First-principles data

formula & case & functional & remark & initial-state O 1s binding-energy shift (relative to its element's mean in the defect-free film) [eV] & initial-state O 1s binding-energy shift (relative to the same atom without the defect) [eV] \\
\hline
amorphous In-Ga oxide (In:Ga = 1:2) & O atom (bonded to 1 In and 2 Ga; 3.11 Å from the defect) at interstitial H (charge +1; as a hydroxyl; nearest metals Ga at 2.5 Å, In at 2.9 Å, In at 2.9 Å, Ga at 3.0 Å and Ga at 3.2 Å) & r²SCAN & not checked against measurements; a learned potential made the glass; the structure isn't a minimum in HSE06; without the cell's charged background, about 0.2 eV higher per unit of positive charge; with the core hole its sign may differ & -0.09 & 0.13 \\
amorphous InGaO_x (In/Ga = 2/1) & O atom (bonded to 2 In and 2 Ga; 2.84 Å from the defect) at an O vacancy holding one H (charge -1; as H on metal; the missing O was bonded to 3 In and 1 Ga; nearest metals In at 1.9 Å, Ga at 2.1 Å, In at 2.1 Å, In at 2.6 Å and In at 3.3 Å) & r²SCAN & not checked against measurements; a learned potential made the glass; the structure isn't a minimum in HSE06; it may ionize in a larger cell; metals trap two of the electrons, and in HSE06 such forms are almost never as stable as charge +1; without the cell's charged background, about 0.2 eV higher per unit of positive charge; with the core hole its sign may differ & 0.65 & -0.24 \\